Simulation summary

The etch step (*O)2SiF2 + HCl(g) + H2O(g) → (*O)SiClF2 + *OH + H2O(g) (HCl breaking the Si-O back bond, with H2O as the proton's relay) on geminal-silanol-terminated α-quartz SiO₂(0001) (9.7 OH nm⁻²) (1.44 nm² cell) was studied in RPBE//r2SCAN+rVV10 (remark: not checked against measurements; a better way to the gas may need less), where its E_des of the gaseous product equals 0.07 eV.